Formula  Space group  System  Functional  Remark  Result  lab value
BaSrHf2O6  P4/mmm  3 GPa  PET-OMat-S (machine-learned potential)  -  elastic constant C44 85.31 GPa  -
InGa5N6  Cm  -  PBE0@PBE  -  calculated smallest direct gap 3.103 eV  -
TiTaC2  P2/m  uniaxial strain ε = +1.5% along [001]  DFT-LDA  -  density of states within about 0.4 eV of the Fermi level 0.297 states/eV per atom  -
BiAsSe2Te  R3m  -  PET-MAD-S 1.6+D3(BJ) (machine-learned potential)  -  lowest optical phonon at the zone centre (negative if imaginary) 43.64 cm⁻¹  -
InBNAs  R3m  -  r2SCAN meta-GGA  -  density of states within about 0.2 eV of the Fermi level 0.022 states/eV per atom  -
Sr2HfTiO6  Pmm2  -  DFT (PBE)  doubtful  hole mass (harmonic mean over directions) 1.252 m_e  -
NaLaBiI  P4/mmm  -  DFT (PBEsol)  doubtful: the gap is so narrow that the bands may be crossed or inverted  calculated band gap 0.03 eV  -
cubic perovskite YAlO3  Pm-3m  -  r2SCAN meta-GGA  -  formation energy -3.53 eV per atom  YAlO3 (perovskite, Pnma): formation enthalpy = -1813.4 kJ/mol (298 K)
Ga4TeSe2S  P3m1  -  MACE-MPA-0+D3(BJ) (machine-learned potential)  without LO-TO splitting  highest zone-center phonon 297 cm⁻¹  -
AlInO3  R3c  lattice fixed to that of ScInO3  HSE06 hybrid DFT  -  calculated smallest direct gap 3.101 eV  -
WMoO6  Pmm2  +1.5% uniaxial strain along [100]  DFT (PBE)  -  energy relative to the unstrained cell 3.947 meV/atom; uniaxial stress, positive in tension 5.954 GPa  -
In2Al2AsSb3  Pmm2  -  PET-OMAD-S (machine-learned potential)  -  formation energy -0.13 eV per atom  -
ordered Hf0.5Zr0.5O2  P-4m2  (001) biaxial strain, ε = +1.6%  HSE06@PBE  -  calculated band gap 5.98 eV  -
InGa2Al2P5  R3m  -  DFT (PBEsol)  -  hole mass (harmonic mean over directions) 0.304 m_e  -
SiH  P-3m1  (0001) biaxial strain, ε = -2%  r²SCAN+D3(BJ)  -  energy relative to the unstrained cell 6.360 meV/atom; mean in-plane stress, positive in tension -3.177 GPa  -
Mo4S3Se3Te2  Pm  -  PBE+D3(BJ)  -  formation energy -0.67 eV per atom  -
γ-Si3N4  -  (001) biaxial strain, ε = -1.2%  HSE06@PBE  -  calculated smallest direct gap 4.686 eV  unstrained Si3N4 (γ, spinel, Fd-3m): band gap = 5.05 eV
GaAlNP  P3m1  (0001) biaxial strain, ε = -2%  DFT-LDA  -  lowest optical phonon at the zone centre (negative if imaginary) 64.82 cm⁻¹  -
mu-Nb6Fe7  -  (0001) biaxial strain, ε = +1%  DFT (PBE)  -  magnetic moment 0.67 μB per atom  -
ZnGePAs  P3m1  -  HSEsol  -  calculated band gap 0.00 eV  -
YPtBi  F-43m  uniaxial strain ε = -0.8% along [001]  DFT (PBEsol)  -  energy relative to the unstrained cell 0.569 meV/atom; uniaxial stress, positive in tension -0.938 GPa  -
PbSrHf2O6  P4/mmm  -  DFT (PBEsol)  -  volume 13.8 Å³ per atom  -
BaCaTi2O6  I-42m  -  PBE0  -  calculated band gap 4.24 eV  -
BaLa3As3S  P-6m2  -  RPBE  doubtful: it includes the strain energy of another functional's geometry  formation energy -1.45 eV per atom  -